Computed values

crystal  symmetry  case  theory  remark  result
Mo2 S1 Se2 Te1  P21/m, no. 11  biaxially strained by -1.2% in the (001) plane  PBE+D3(BJ)  -  volume 20.4 Å³/atom
Cu1 Ru1 Ti2  P4/mmm, no. 123  -  PET-OMat-S (machine-learned potential)  -  lowest optical phonon at the zone centre (negative if imaginary) 142.2 cm⁻¹
KLaSn2O6  I-42m  -1.5% biaxial strain in the (001) plane  DFT (PBEsol)  -  calculated band gap 1.89 eV
Hf1 Mo1 O8 Ti2  Cmmm, no. 65  -  DFT (PBEsol)  -  calculated band gap 0.00 eV
Hf1 In6 Zr1  I4mm, no. 107  -  RPBE  doubtful: it includes the strain energy of another functional's geometry  energy of formation -0.06 eV/atom
La1 Na1 O6 Sn2  Fm-3m, no. 225  -  PET-OMat-S (machine-learned potential)  -  volume 13.5 Å³/atom
Fe1 O4 Sb1  I41md, no. 109  -  r2SCAN meta-GGA  -  largest spin moment on one atom 4.120 μB
Mo1 N2 W1  P3m1, no. 156  biaxially strained by +2% in the (0001) plane  r2SCAN meta-GGA  -  strain normal to the (0001) plane -1.173 %